{"formula": "thermal atomic layer deposition of Ti5Si3 from Ti(CH3)Cl3 followed by SiH3CH3 on the mixed Si/Ti-terminated Ti5Si3(0001) surface", "case": "doses: 10 Pa for 2 s then 100 Pa for 10 s, with 5 s purges", "xc": "a mean-field microkinetic model on RPBE//rev-vdW-DF2 (worse than guessing on published processes)", "remark": "this model missed its lab check; growth from the precursor alone may be false; the model has no sink for the precursor's carbon, so any that stays limits growth; saturation is unsure, as dense layers rebuild the surface; no growth of Ti5Si3, with solid TiH2 favoured; that may be false, as this functional puts deposition too far uphill", "net Si deposition per ALD cycle at 100 °C [atoms/nm²]": 0.00, "net Ti deposition per ALD cycle at 100 °C [atoms/nm²]": 0.00}
{"formula": "thermal ALD of TaSi2 on Si-terminated TaSi2(10-12) from TaBr5, then SiH2Cl2", "case": "doses: 10 Pa for 2 s then 100 Pa for 10 s, with 5 s purges", "xc": "a mean-field microkinetic model on rev-vdW-DF2 (worse than guessing on published processes)", "remark": "this model missed its lab check; some by-products' volatility is assumed; no growth of TaSi2; that may be false, as this functional puts deposition too far uphill", "net Si deposition per ALD cycle at 200 °C [atoms/nm²]": 0.00, "net Ta deposition per ALD cycle at 200 °C [atoms/nm²]": 0.00, "net Si deposition per ALD cycle at 300 °C [atoms/nm²]": 0.15, "net Ta deposition per ALD cycle at 300 °C [atoms/nm²]": 0.075}
{"formula": "ZrI4/SiCl4/H2 thermal ALD of ZrSi2 on the Si-terminated ZrSi2(021) surface (axes c < a < b)", "case": "doses: 10 Pa for 2 s then 100 Pa for 10 s then 100 Pa for 10 s, with 5 s purges", "xc": "a mean-field microkinetic model on optB88-vdW//rev-vdW-DF2 (worse than guessing on published processes)", "remark": "this model missed its lab check; some by-products' volatility is assumed; no growth of ZrSi2; that may be false, as this functional puts deposition too far uphill", "net Si deposition per ALD cycle at 100 °C [atoms/nm²]": 0.0055, "net Zr deposition per ALD cycle at 100 °C [atoms/nm²]": 0.00, "net Si deposition per ALD cycle at 200 °C [atoms/nm²]": 0.0098, "net Zr deposition per ALD cycle at 200 °C [atoms/nm²]": 0.00, "net Si deposition per ALD cycle at 400 °C [atoms/nm²]": 0.040, "net Zr deposition per ALD cycle at 400 °C [atoms/nm²]": 0.021}
{"formula": "thermal ALD of TiSi2 onto the (131) surface of C54 TiSi2 (a < b < c axis convention), Si/Ti-terminated, from Ti[CH3CH(CH3)O]4 and then SiH2I2", "case": "doses: 10 Pa for 2 s then 100 Pa for 10 s, with 5 s purges", "xc": "a mean-field microkinetic model on optB88-vdW//rev-vdW-DF2 (worse than guessing on published processes)", "remark": "this model missed its lab check; growth from the precursor alone may be false; the model has no sink for the precursor's carbon, so any that stays limits growth; saturation is unsure, as dense layers rebuild the surface; no growth of TiSi2, with solid SiC favoured; that may be false, as this functional puts deposition too far uphill; not yet steady", "net Si deposition per ALD cycle at 400 °C [atoms/nm²]": 0.038, "net Ti deposition per ALD cycle at 400 °C [atoms/nm²]": 0.019}
{"formula": "WSi2 film grown by thermal ALD from sequential WO2Cl2 and SiH2Cl2 exposures, in that order, on Si-terminated tetragonal-phase WSi2(112)", "case": "doses: 10 Pa for 2 s then 100 Pa for 10 s, with 5 s purges", "xc": "a mean-field microkinetic model on rev-vdW-DF2 (worse than guessing on published processes)", "remark": "this model missed its lab check; some by-products' volatility is assumed; saturation is unsure, as dense layers rebuild the surface; no growth of WSi2, with solid SiO2 favoured; that may be false, as this functional puts deposition too far uphill", "net Si deposition per ALD cycle at 400 °C [atoms/nm²]": 0.00, "net W deposition per ALD cycle at 400 °C [atoms/nm²]": 0.00}
{"formula": "thermal ALD of TiSi on Si-terminated TiSi(210) (axes b < c < a) from Ti(N(CH3)2)4, then SiH4", "case": "doses: 10 Pa for 2 s then 100 Pa for 10 s, with 5 s purges", "xc": "a mean-field microkinetic model on RPBE//rev-vdW-DF2 (worse than guessing on published processes)", "remark": "this model missed its lab check; growth from the precursor alone may be false; the model has no sink for the precursor's carbon, so any that stays limits growth; saturation is unsure, as dense layers rebuild the surface; no growth of TiSi; that may be false, as this functional puts deposition too far uphill", "net Si deposition per ALD cycle at 400 °C [atoms/nm²]": 0.00, "net Ti deposition per ALD cycle at 400 °C [atoms/nm²]": 0.00}